Computed values

Calculations on a neutral N interstitial in Rh (rhodium metal) [Fm-3m] (27-atom cell, μ_i = μ_i(pure element)) with DFT (PBEsol) yield an E_form of 1.57 eV.